| Formula | Space group | Method | Remark | Highest Γ-point phonon frequency [1/cm] |
|---|---|---|---|---|
| Ba2Bi5In | I4mm | DFT (PBEsol) | without LO-TO splitting | 117 |